{"compound": "Nb2Mo2CN3", "space_group": "Pm", "method": "optB88-vdW", "density of electronic states g(E) within roughly 0.2 eV on either side of the Fermi level [states/eV per atom]": 0.256}
{"compound": "YScPd2", "space_group": "Fm-3m", "method": "DFT (PBEsol)", "density of electronic states g(E) within roughly 0.2 eV on either side of the Fermi level [states/eV per atom]": 0.668, "mean Fermi velocity ⟨vF⟩ [10⁵ m/s]": 5.984, "Voigt–Reuss–Hill shear modulus [GPa]": 30.26, "Hill-averaged Young's modulus [GPa]": 83.15, "second-order elastic constant C11 [GPa]": 154.3, "second-order elastic constant C12 [GPa]": 87.53}
{"compound": "ZnSi", "space_group": "P21/m", "method": "hybrid DFT (HSE06)", "density of electronic states g(E) within roughly 0.2 eV on either side of the Fermi level [states/eV per atom]": 0.173}
{"compound": "Cu2SnSb", "space_group": "R-3m", "method": "DFT (LDA)", "density of electronic states g(E) within roughly 0.2 eV on either side of the Fermi level [states/eV per atom]": 0.443, "mean Fermi velocity ⟨vF⟩ [10⁵ m/s]": 10.56}
{"compound": "MgPt2In", "space_group": "I4/mmm", "method": "r2SCAN+SOC", "density of electronic states g(E) within roughly 0.2 eV on either side of the Fermi level [states/eV per atom]": 0.228, "mean Fermi velocity ⟨vF⟩ [10⁵ m/s]": 10.45}
{"compound": "InSnSb", "space_group": "F-43m", "system": "in the unit cell of AgSnSb", "method": "PBEsol+D3", "density of electronic states g(E) within roughly 0.2 eV on either side of the Fermi level [states/eV per atom]": 0.566, "mean Fermi velocity ⟨vF⟩ [10⁵ m/s]": 11.51}
{"compound": "La2Ni2GaAs", "space_group": "P-6m2", "method": "DFT (r2SCAN)", "density of electronic states g(E) within roughly 0.2 eV on either side of the Fermi level [states/eV per atom]": 0.733, "intraband plasma frequency ωp (isotropic average) [eV]": 3.293, "Drude ħω_p (ab-plane component) [eV]": 3.759, "Drude plasma energy ħω_p along the c axis [eV]": 2.067, "ρ0λ averaged over transport directions [10⁻¹⁶ Ω m²]": 16.95, "resistivity–mean free path product in the basal plane [10⁻¹⁶ Ω m²]": 14.53}
{"compound": "Ca2La4CoNi3", "space_group": "Cm", "system": "biaxially strained by -1% in the (001) plane", "method": "DFT (PBEsol)", "density of electronic states g(E) within roughly 0.2 eV on either side of the Fermi level [states/eV per atom]": 0.834, "energy relative to the unstrained structure [meV atom⁻¹]": 1.328, "direction-averaged in-plane stress σip (positive for tension) [GPa]": -0.862}
{"compound": "ThCr2Si2-type SrCo2Si2", "system": "biaxially strained by -1% in the (001) plane", "method": "SOGGA", "density of electronic states g(E) within roughly 0.2 eV on either side of the Fermi level [states/eV per atom]": 0.407, "energy relative to the unstrained structure [meV atom⁻¹]": 2.206, "direction-averaged in-plane stress σip (positive for tension) [GPa]": -2.250}
{"compound": "SnP3", "space_group": "Pmm2", "method": "hybrid DFT (HSE06)", "density of electronic states g(E) within roughly 0.2 eV on either side of the Fermi level [states/eV per atom]": 0.215}
{"compound": "hexagonal ZrO", "method": "hybrid DFT (HSE06)", "density of electronic states g(E) within roughly 0.2 eV on either side of the Fermi level [states/eV per atom]": 0.017}
{"compound": "AlB3As4", "space_group": "R3m", "system": "at 10 GPa", "method": "DFT (PBEsol)", "density of electronic states g(E) within roughly 0.2 eV on either side of the Fermi level [states/eV per atom]": 0.132}
{"compound": "Ga3PSb2", "space_group": "P3m1", "system": "+4.5% shear, axes [0001] and [11-20]", "method": "DFT (PBEsol)", "density of electronic states g(E) within roughly 0.2 eV on either side of the Fermi level [states/eV per atom]": 0.051, "energy relative to the unstrained structure [meV atom⁻¹]": 5.060, "tangential stress [GPa]": 1.403}
{"compound": "ScPdCoIn", "space_group": "F-43m", "method": "DFT (LDA)", "density of electronic states g(E) within roughly 0.2 eV on either side of the Fermi level [states/eV per atom]": 0.811, "mean Fermi velocity ⟨vF⟩ [10⁵ m/s]": 3.568, "largest single-site spin moment (m_max) [μB]": 0.001, "spin polarization P close to the Fermi level [%]": -7.76}
{"compound": "HfZrSn", "space_group": "I4mm", "method": "DFT (r2SCAN)", "density of electronic states g(E) within roughly 0.2 eV on either side of the Fermi level [states/eV per atom]": 0.489, "mean Fermi velocity ⟨vF⟩ [10⁵ m/s]": 3.214, "intraband plasma frequency ωp (isotropic average) [eV]": 2.621, "Drude ħω_p (ab-plane component) [eV]": 2.206, "Drude plasma energy ħω_p along the c axis [eV]": 3.296, "ρ0λ averaged over transport directions [10⁻¹⁶ Ω m²]": 30.59}
{"compound": "Mn2CoAl", "space_group": "P4mm", "method": "PBEsol+SOC", "density of electronic states g(E) within roughly 0.2 eV on either side of the Fermi level [states/eV per atom]": 0.918, "largest single-site spin moment (m_max) [μB]": 2.844, "largest orbital moment magnitude on any atom [μB]": 0.042}
{"compound": "Ti6O", "space_group": "P-31m", "system": "+2% [11-20] uniaxial strain, lateral dimensions fixed", "method": "DFT (r2SCAN)", "density of electronic states g(E) within roughly 0.2 eV on either side of the Fermi level [states/eV per atom]": 0.710, "energy relative to the unstrained structure [meV atom⁻¹]": 4.247, "uniaxial stress σ (positive in tension) [GPa]": 4.378}
{"compound": "LuPt", "space_group": "Cmcm", "method": "AM05", "density of electronic states g(E) within roughly 0.2 eV on either side of the Fermi level [states/eV per atom]": 0.624, "mean Fermi velocity ⟨vF⟩ [10⁵ m/s]": 5.094}
{"compound": "alpha-Sn", "system": "biaxially strained by -1.2% in the (001) plane", "method": "DFT (PBEsol)", "density of electronic states g(E) within roughly 0.2 eV on either side of the Fermi level [states/eV per atom]": 0.066, "energy relative to the unstrained structure [meV atom⁻¹]": 2.237, "direction-averaged in-plane stress σip (positive for tension) [GPa]": -0.744}
{"compound": "LiCaZnF6", "space_group": "P312", "system": "in the unit cell of LiSrZnF6", "method": "hybrid DFT (HSE06)", "remark": "doubtful: a missing or small moment may come from starting with too little spin, or none", "density of electronic states g(E) within roughly 0.2 eV on either side of the Fermi level [states/eV per atom]": 0.964}
{"compound": "AgAuIn2", "space_group": "Amm2", "system": "in the unit cell of AgZnIn2", "method": "optB88-vdW", "density of electronic states g(E) within roughly 0.2 eV on either side of the Fermi level [states/eV per atom]": 0.348}
{"compound": "MgPd2Cu", "space_group": "Fm-3m", "method": "HSE03", "density of electronic states g(E) within roughly 0.2 eV on either side of the Fermi level [states/eV per atom]": 0.135}
{"compound": "CoPdAg2In", "space_group": "P3m1", "method": "SCAN", "density of electronic states g(E) within roughly 0.2 eV on either side of the Fermi level [states/eV per atom]": 0.468, "spin polarization P close to the Fermi level [%]": -19.46, "largest single-site spin moment (m_max) [μB]": 2.019}
{"compound": "NbVW", "space_group": "I4mm", "system": "in the unit cell of VCrW", "method": "DFT (PBEsol)", "density of electronic states g(E) within roughly 0.2 eV on either side of the Fermi level [states/eV per atom]": 0.746, "mean Fermi velocity ⟨vF⟩ [10⁵ m/s]": 6.005}